{"formula": "theta-Al2O3", "sg": "C2/m", "case": "Si on Al's site, on the Al site with 4 O neighbours at a mean 1.77 Å, net spin 0 μB at charge +1 and 1 μB at charge 0", "xc": "r²SCAN + one-dimensional multiphonon theory with HSE06 coupling", "remark": "one charge is never the lowest (negative U); such values missed their lab check badly, and real capture can be far faster", "direct non-radiative multiphonon capture cross-section for holes at 300 K, defect initially in charge state 0 [cm²]": 2.3e-23}
{"formula": "tetragonal O3SrTi", "case": "substitutional Os on the Ti site (Os_Ti), total magnetic moment 2 μB for q = +2 and 3 μB for q = +1", "xc": "r²SCAN + one-dimensional multiphonon theory with HSE06 coupling", "remark": "the carrier changes its orbital on the way; depends on the cell's size; may include a distortion of the host itself; other routes probably dominate; such values missed their lab check badly, and real capture can be far faster", "direct multiphonon electron capture cross-section at 300 K, charge state +2 [cm²]": 4.2e-17}
{"formula": "β-Si3N4", "sg": "P63/m", "case": "vacancy of N next to interstitial H, on the N site with 3 Si neighbours at a mean 1.74 Å, net spin 1 μB at charge -1 and 0 μB at charge -2, in a metastable form at charge -1", "xc": "HSE06 + one-dimensional multiphonon theory", "remark": "one charge is never the lowest (negative U); from an extrapolated curve; other routes probably dominate; such values missed their lab check badly, and real capture can be far faster", "direct non-radiative multiphonon capture cross-section for holes at 300 K, defect initially in charge state -2 [cm²]": 8.2e-23, "direct non-radiative multiphonon capture cross-section for holes at 150 K, defect initially in charge state -2 [cm²]": 5.4e-23, "direct non-radiative multiphonon capture cross-section for holes at 450 K, defect initially in charge state -2 [cm²]": 2.8e-22, "Cp (300 K, direct multiphonon capture, defect charge q = -2 before capture) [cm³/s]": 9.5e-16, "Ea of the hole-capture cross-section σp(T) around 300 K (initial charge state q = -2) [eV]": 0.05}
{"formula": "wurtzite AlN", "case": "substitutional Na on the Al site (Na_Al), total magnetic moment 3 μB for q = +1 and 2 μB for q = 0", "xc": "r²SCAN + one-dimensional multiphonon theory with HSE06 coupling", "remark": "the spin is unsure; from an extrapolated curve; depends on where the coupling is taken; such values missed their lab check badly, and real capture can be far faster", "direct non-radiative multiphonon capture cross-section for holes at 300 K, defect initially in charge state 0 [cm²]": 1.6e-15}
{"formula": "monoclinic Ga2O3", "case": "substitutional N on the O site complexed with a missing O atom (N_O–v_O), O sites: CN = 3 to Ga, d_avg = 1.91 Å, and CN = 4 to Ga, d_avg = 2.01 Å, M = 1 μB (q = 0), 0 μB (q = -1), metastable at q = -1", "xc": "HISS + one-dimensional multiphonon theory with HSE06 coupling", "remark": "one charge is never the lowest (negative U); near or past the s-wave limit, so it only shows fast capture; such values missed their lab check badly, and real capture can be far faster", "direct multiphonon electron capture cross-section at 300 K, charge state 0 [cm²]": 3e-13}
{"formula": "zinc-blende CdTe", "case": "substitutional Pb on the Cd site (Pb_Cd), total magnetic moment 1 μB for q = +1 and 0 μB for q = 0", "xc": "r²SCAN + one-dimensional multiphonon theory with HSE06 coupling", "remark": "other routes probably dominate; such values missed their lab check badly, and real capture can be far faster", "direct multiphonon electron capture cross-section at 300 K, charge state +1 [cm²]": 2.4e-21}
{"formula": "α-GaN", "case": "substitutional P on the N site complexed with H at an interstitial site (P_N–H_i), N↑ − N↓ equivalent to 1 μB at q = 0 and 0 μB at q = -1, higher-lying local minimum at q = -1", "xc": "HSE06 + one-dimensional multiphonon theory", "remark": "one charge is never the lowest (negative U); other routes probably dominate; depends on where the coupling is taken; such values missed their lab check badly, and real capture can be far faster", "direct non-radiative multiphonon capture cross-section for holes at 300 K, defect initially in charge state -1 [cm²]": 1.8e-20, "direct non-radiative multiphonon capture cross-section for holes at 150 K, defect initially in charge state -1 [cm²]": 1.5e-20, "direct non-radiative multiphonon capture cross-section for holes at 450 K, defect initially in charge state -1 [cm²]": 4.5e-20, "Cp (300 K, direct multiphonon capture, defect charge q = -1 before capture) [cm³/s]": 1.8e-13, "Ea of the hole-capture cross-section σp(T) around 300 K (initial charge state q = -1) [eV]": 0.04}
{"formula": "HfZrO4", "sg": "Pc", "case": "C on O's site, on the O site with 2 Hf + 2 Zr neighbours at a mean 2.19 Å, net spin 0 μB at charge +4 and 1 μB at charge +3, in a metastable form at charge +4", "xc": "DD-r²SCAN + one-dimensional multiphonon theory with HSE06 coupling", "remark": "it has rearranged away from the named sites; from an extrapolated curve; other routes probably dominate; such values missed their lab check badly, and real capture can be far faster", "direct multiphonon electron capture cross-section at 300 K, charge state +4 [cm²]": 5.8e-22}
{"formula": "4H-SiC", "sg": "P63mc", "case": "As on Si's site next to interstitial H, on the quasi-cubic site of Si, net spin 1 μB at charge +1 and 0 μB at charge 0, in a metastable form at charge 0", "xc": "HSE06 + one-dimensional multiphonon theory", "remark": "one charge is never the lowest (negative U); other routes probably dominate; such values missed their lab check badly, and real capture can be far faster", "direct multiphonon electron capture cross-section at 300 K, charge state +1 [cm²]": 7.1e-19, "direct multiphonon electron capture cross-section at 150 K, charge state +1 [cm²]": 5.1e-19, "direct multiphonon electron capture cross-section at 450 K, charge state +1 [cm²]": 1.7e-18, "direct multiphonon rate coefficient for electron capture at T = 300 K into the defect with initial charge q = +1 [cm³/s]": 1.4e-11, "activation energy of the electron capture cross-section near 300 K, charge state +1 [eV]": 0.04}
{"formula": "monoclinic HfO2", "case": "substitutional Sr on the Hf site complexed with a missing O atom (Sr_Hf–v_O), on O bonded to 3 Hf at 2.08 Å on average, magnetization 1 μB per cell at charge +1 and 0 μB per cell at charge 0", "xc": "HSE06 + one-dimensional multiphonon theory", "remark": "one charge is never the lowest (negative U); the host also self-traps holes; from an extrapolated curve; such values missed their lab check badly, and real capture can be far faster", "direct non-radiative multiphonon capture cross-section for holes at 300 K, defect initially in charge state 0 [cm²]": 2e-15, "direct non-radiative multiphonon capture cross-section for holes at 150 K, defect initially in charge state 0 [cm²]": 6.8e-16, "direct non-radiative multiphonon capture cross-section for holes at 450 K, defect initially in charge state 0 [cm²]": 3.4e-15, "Cp (300 K, direct multiphonon capture, defect charge q = 0 before capture) [cm³/s]": 1.3e-08, "Ea of the hole-capture cross-section σp(T) around 300 K (initial charge state q = 0) [eV]": 0.04}
{"formula": "rutile O2Sn", "case": "substitutional vanadium on the Sn site, total magnetic moment 0 μB for q = +1 and 1 μB for q = 0", "xc": "DD-r²SCAN + one-dimensional multiphonon theory with HSE06 coupling", "remark": "other routes probably dominate; depends on where the coupling is taken; such values missed their lab check badly, and real capture can be far faster", "direct multiphonon electron capture cross-section at 300 K, charge state +1 [cm²]": 1.9e-19}
{"formula": "bixbyite In2O3", "sg": "Ia-3", "case": "Ru on In's site, on the In site with 6 O neighbours at a mean 2.18 Å, net spin 3 μB at charge +2 and 2 μB at charge +1", "xc": "HSE06 + one-dimensional multiphonon theory", "remark": "other routes probably dominate; depends on where the coupling is taken; such values missed their lab check badly, and real capture can be far faster", "direct multiphonon electron capture cross-section at 300 K, charge state +2 [cm²]": 1.8e-15, "direct multiphonon electron capture cross-section at 150 K, charge state +2 [cm²]": 2.1e-15, "direct multiphonon electron capture cross-section at 450 K, charge state +2 [cm²]": 1.9e-15, "direct multiphonon rate coefficient for electron capture at T = 300 K into the defect with initial charge q = +2 [cm³/s]": 4.4e-08, "activation energy of the electron capture cross-section near 300 K, charge state +2 [eV]": 0.00}